Calculated properties

r2SCAN ΔSCF gives an Al atom (bonded to 3 O at 1.73 to 1.78 Å and 1 N at 1.84 Å; bonded to the added N; 3.0 Å into the amorphous Al2O3 from the electrode's outer plane) at N on O's site (1.2 Å outside the electrode's outer plane) in a stack of amorphous Al2O3 between W(110) electrodes with 6.2 more O per nm² (remark: atoms' shifts narrowly missed their lab check; one small model of the interface; the stack has a lower, rebuilt form; the oxide's binding energies are probably too high) an Al 2p XPS peak position in binding energy (E_F = 0, calibrated to one measured peak) of 74.30 eV.

r2SCAN ΔSCF predicts that an added Al atom (bonded to 1 O at 1.88 Å and 8 Ru at 2.68 to 2.86 Å; in the electrode's outer plane) at Al on Ru's site (in the electrode's outer plane) in a stack of amorphous SiO2 capacitor with Ru(0001) electrodes and 1.1 excess O atoms per nm² (remark: atoms' shifts narrowly missed their lab check; one small model of the interface; the oxide's binding energies are probably too high) has an Al 2p XPS peak position in binding energy (E_F = 0, calibrated to one measured peak) of 73.08 eV.

LAK ΔSCF on r2SCAN geometries gives an Al atom (bonded to 3 O at 1.79 to 1.91 Å and 2 Mo at 2.66 to 2.97 Å; 2.3 Å into the amorphous Al2O3 from the electrode's outer plane) in a stack of metal-insulator-metal structure with Mo(110) electrodes and an amorphous Al2O3 dielectric (remark: atoms' shifts narrowly missed their lab check; one small model of the interface; the stack has a lower, rebuilt form; the oxide's binding energies are probably too high) an Al 2p XPS peak position in binding energy (E_F = 0, calibrated to one measured peak) of 73.54 eV.